Simulation summary

- NaFeSn$_{2}$O$_{6}$ [C2/c], spin-polarized, FM: rSCAN net magnetic moment 0.50 μB/atom
- ScVMnOs [F$\bar{4}$3m]: r2SCAN meta-GGA (remark: doubtful) net magnetic moment 0.39 μB/atom
- Co3CdN [Pm-3m], spins ferromagnetic: DFT-LDA net magnetic moment 0.46 μB/atom
- Zn$_{2}$InCrO$_{5}$ [P6$_{3}$/mmc]: PBE+U net magnetic moment 0.33 μB/atom
- ReO3-type iron(III) fluoride [Pm$\bar{3}$m]: PBE+U net magnetic moment 1.25 μB/atom
- InScMn2O6 [P-3m1], spins ferromagnetic: DFT-LDA net magnetic moment 0.73 μB/atom
- Rb$_{2}$VFeF$_{8}$ [P2/c]: r2SCAN meta-GGA net magnetic moment 0.25 μB/atom
- VSe$_{2}$ (vanadium diselenide) [P$\bar{3}$m1]: HSE06 hybrid DFT (remark: not the ground state; doubtful) net magnetic moment 0.37 μB/atom
- Fe2SeTe [P4mm], -3.6% biaxial strain in the (001) plane, other dimensions held: r²SCAN+rVV10 net magnetic moment 1.17 μB/atom
- orthorhombic CrVO4 [Cmcm], -1.5% uniaxial strain along [001], other dimensions held: PBE+U net magnetic moment 0.50 μB/atom
- NiTiCl6 [R3], +3% biaxial strain in the (0001) plane: revPBE net magnetic moment 0.25 μB/atom
- YMn3Ta3Ge6 [P6mm]: DFT (PBEsol) net magnetic moment 0.46 μB/atom